thermal ALD of Cu on the Cu(111) surface from alternating pulses of [CuI]3 and (CH₃)₂NNH₂, doses: 10 Pa for 2 s then 100 Pa for 10 s, with 5 s purges by a mean-field microkinetic model on r2SCAN+rVV10//rev-vdW-DF2 (worse than guessing on published processes) (remark: this model missed its lab check; growth may be false or begin too cold, as the functionals may put it too far downhill; unlimited, CVD-like growth from an endless supply of gas) => net growth per cycle (GPC) of Cu at 400 °C 0.30 atoms/nm²